Task: estimate the r2SCAN result for a (110) slab of Hf13S24 (space group P-1, no. 2) (terminated by 12 S, with 12 Hf beneath and, on the other side, Hf-terminated, with 12 S beneath).
Answer: mean surface energy 0.23 J/m² and mean tensile surface stress averaged over directions -0.1 N/m

Q: What does r2SCAN give for a (10-11) slab of Ti3NbAl2C2 (space group P3m1, no. 156) (Nb-terminated, with C beneath and, on the other side, Al-terminated, with Ti and C beneath)?
A: The mean surface energy is 2.32 J/m² and the mean tensile surface stress averaged over directions is 1.5 N/m.

Q: What does r2SCAN give for a (101) slab of Mg4Ag3 (space group I4/mmm, no. 139) (Ag-terminated, with Ag and Ag beneath and, on the other side, Mg-terminated, with Mg, Mg and Mg beneath)?
A: The mean surface energy is 1.07 J/m² and the mean tensile surface stress averaged over directions is 1.0 N/m.

Q: What does r2SCAN+U give for the (11-23) surface of TbFe3(BO3)4 (space group R32) (ending in O over 2 O and, on the other side, ending in O over 3 O)?
A: The mean surface energy is 1.04 J/m², the filled surface states above valence top is 0.74 eV, the empty surface states below conduction bottom is 0.53 eV and the mean tensile surface stress averaged over directions is 1.3 N/m.